Calculated properties

[DD-PBE0 on HSE06 geometries] 4H-CSi, Mg_Si–P_C center, 4H polytype, charge +2, spin 3/2, on the quasi-cubic site of C and the quasi-cubic site of Si, about C3v symmetry, nucleus: Si with 4 C at 1.85 to 1.93 Å, 1.89 Å from the atom with the most spin, mean of 3 alike: Voronoi atomic spin population ρ = 0.015 electrons
[r2SCAN] cubic Al2Sc in Fd-3m, freestanding 1.83-nm-thick (100)-oriented thin film, 19 layers, Al on both surfaces, 300 K, current ∥ more conductive in-plane <110> (remark: not checked against measurements): ballistic-limit G/W (chemical potential shift Δμ = -0.2 eV) = 9.52 G₀/nm, ballistic-limit G/W (chemical potential shift Δμ = -0.1 eV) = 9.06 G₀/nm, ballistic-limit G/W (chemical potential shift Δμ = +0.1 eV) = 7.82 G₀/nm, ballistic-limit G/W (chemical potential shift Δμ = +0.2 eV) = 7.78 G₀/nm